Simulation summary

When CdPbBr2I2 (C2/m) (sheared by +2.25% between the [010] and [001] axes) is calculated with r2SCAN+D3(BJ) (remark: without LO-TO splitting), the highest-frequency Γ mode without LO–TO splitting is 136 1/cm.